First-principles data

| crystal | method | remark | per-path rate constant for hopping in the lowest-barrier direction at 25 °C [s⁻¹] | per-path rate constant for hopping in the lowest-barrier direction at 100 °C [s⁻¹] | per-path rate constant for hopping in the lowest-barrier direction at 250 °C [s⁻¹] |
|---|---|---|---|---|---|
| a single Co adatom on two layers of pseudomorphic Al on Ru(0001) | transition-state theory on r2SCAN+rVV10 | not checked against measurements; the adatom is metastable, as it's lower once it enters or rearranges the surface; the added element's arrangement is assumed | 5e+09 | 1.9e+10 | 8.6e+10 |